{"compound": "TiVS3Se", "space_group": "Cm", "method": "MN15-L", "DOS near EF (about ±0.2 eV) [states/eV per atom]": 0.347, "spin polarization P close to the Fermi level [%]": 82.66, "max. atomic spin moment ms [Bohr magnetons]": 1.478}
{"compound": "YV2Ga2", "space_group": "I4/mmm", "method": "WC", "DOS near EF (about ±0.2 eV) [states/eV per atom]": 0.996}
{"compound": "CdSn", "space_group": "Pm-3m", "system": "on the lattice of InSn", "method": "HSE03", "DOS near EF (about ±0.2 eV) [states/eV per atom]": 0.452, "mean Fermi velocity ⟨vF⟩ [10⁵ m/s]": 13.21}
{"compound": "B2NSb", "space_group": "R3m", "method": "DFT-LDA", "DOS near EF (about ±0.2 eV) [states/eV per atom]": 0.157}